At the DFT (r2SCAN) level, Cs2V2Bi2O7 (Imm2) shows a maximum spin magnetic moment on a single atom of 1.790 Bohr magnetons.